We ran transition-state theory on ωB97M-V//r2SCAN+rVV10 on the reaction N-H* + SiH3(nBu) → N-SiH2(nBu)* + H2 (SiH3(nBu) = butylsilane) on amorphous Si3N4 with 4.3 NH2 and 4.3 NH per 100 Å² of surface (10 Pa gas pressure, 1.16 nm² cell) (remark: r2SCAN+rVV10 missed its lab check on sticking probabilities; its edge-sharing tetrahedra may be unusually reactive; one patch of a glass that a learned potential made; the slab has a lower form) and found that its Arrhenius activation energy E_a with the adsorbed state as initial state, T = 250 °C is 1.58 eV, its log10 k_fwd (k_fwd in s⁻¹, adsorbed reactant) at 250 °C is -3.6, its log10 of the rate constant of the reverse reaction in s⁻¹ at 250 °C is -8.7 and its log10 γ (γ = reaction probability per collision) at 250 °C is -14.6.

When the gas-phase reaction ZnMe(nBu) → ZnHMe + C4H8 (C4H8: 1-butene) is calculated with ωB97M-V//PBE0-D3(BJ) (remark: not checked against measurements), the ΔH‡ (298 K), one step is 180.5 kJ mol⁻¹, the single-step Gibbs free energy barrier at 298 K and 1 bar is 185 kJ mol⁻¹, the single-step Gibbs free energy barrier at 500 K and 1 bar is 188 kJ mol⁻¹ and the single-step Gibbs free energy barrier at 700 K and 1 bar is 190 kJ mol⁻¹.